orthorhombic SnVF$_4$ (No. 65) / r2SCAN+U / saturation magnetization 0.37 T
Cs3RuCl6 (C2/m) / r2SCAN+rVV10 / saturation magnetization 0.035 T
hexagonal Y$_{10}$Sn$_3$Te$_3$ (No. 189) / r2SCAN / saturation magnetization 0.081 T / DOS spin polarization at E$_F$ -1 %
Li2MoBr6 (R-3) / r2SCAN+U+rVV10 / saturation magnetization 0.10 T
monoclinic Rb$_2$LaPuTe$_4$ (No. 10) / r2SCAN+rVV10 / saturation magnetization 0.18 T
monoclinic Li$_2$CrVO$_4$ (No. 10) / r2SCAN+U / saturation magnetization 0.16 T
tetragonal Co$_3$Ni$_{12}$Ir (No. 123) / r2SCAN / saturation magnetization 1.04 T / DOS spin polarization at E$_F$ -71 %
tetragonal Fe$_2$CoPdN (No. 123) / r2SCAN / saturation magnetization 1.61 T / DOS spin polarization at E$_F$ -74 %
monoclinic CoNi$_2$ (No. 12) / r2SCAN / saturation magnetization 1.21 T / DOS spin polarization at E$_F$ -72 %
trigonal Ba$_2$CuZnO$_2$Se$_2$ (No. 156) / r2SCAN / saturation magnetization 0.054 T / DOS spin polarization at E$_F$ -63 %
rhombohedral NaCeIn$_2$I$_6$ (No. 146) / r2SCAN+U / saturation magnetization 0.026 T
monoclinic C$_8$H$_6$CuN$_8$ (No. 15) / r2SCAN+rVV10 / saturation magnetization 0.042 T
tetragonal Fe$_4$CoIrSi$_2$ (No. 115) / r2SCAN / saturation magnetization 1.33 T / DOS spin polarization at E$_F$ 10 %
cubic ZrFe$_{10}$B$_3$ (No. 225) / r2SCAN / saturation magnetization 1.72 T / DOS spin polarization at E$_F$ -41 %
rhombohedral Hf$_2$ZrV$_9$ (No. 166) / r2SCAN / saturation magnetization 0.017 T / DOS spin polarization at E$_F$ -16 %
Na6TiI8 (R-3m) / r2SCAN+U+rVV10 / saturation magnetization 0.046 T
monoclinic Ce$_2$ScI$_6$ (No. 12) / r2SCAN+rVV10 / saturation magnetization 0.17 T
tetragonal RhPd$_4$Pt$_4$ (No. 139) / r2SCAN / saturation magnetization 0.40 T / DOS spin polarization at E$_F$ -53 %
Mo2Mn3Fe (P63/mmc) / r2SCAN / saturation magnetization 0.11 T / DOS spin polarization at E$_F$ -16 %
monoclinic FeNi$_4$Pt$_3$ (No. 12) / r2SCAN / saturation magnetization 0.82 T / DOS spin polarization at E$_F$ -58 %
TlCr2PaO8 (C2/m) / r2SCAN / saturation magnetization 0.11 T
MnPd14Zn (Amm2) / r2SCAN / saturation magnetization 0.40 T / DOS spin polarization at E$_F$ -64 %
FeCo2Pt (I4/mmm) / r2SCAN / saturation magnetization 1.70 T / DOS spin polarization at E$_F$ -65 %
tetragonal Mn$_2$FeRh$_3$ (No. 123) / r2SCAN / saturation magnetization 1.87 T / DOS spin polarization at E$_F$ 72 %
monoclinic CoInTaSe$_3$ (No. 11) / r2SCAN / saturation magnetization 0.099 T / DOS spin polarization at E$_F$ -32 %
triclinic Fe$_{13}$Si$_2$ (No. 2) / r2SCAN / saturation magnetization 2.20 T / DOS spin polarization at E$_F$ -21 %
trigonal FeNpI$_6$ (No. 162) / r2SCAN+U+rVV10 / saturation magnetization 0.11 T
monoclinic Cs$_2$LiCrO$_4$ (No. 9) / r2SCAN+U / saturation magnetization 0.078 T
tetragonal NiCrAsO$_6$ (No. 102) / r2SCAN+U / saturation magnetization 0.42 T / DOS spin polarization at E$_F$ 100 %
NbMnRh2 (P4/mmm) / r2SCAN / saturation magnetization 0.76 T / DOS spin polarization at E$_F$ -81 %
monoclinic KFeTc$_2$O$_8$ (No. 12) / r2SCAN+U / saturation magnetization 0.18 T / DOS spin polarization at E$_F$ -100 %
tetragonal Co$_2$Pt$_3$Cu (No. 123) / r2SCAN / saturation magnetization 0.75 T / DOS spin polarization at E$_F$ -53 %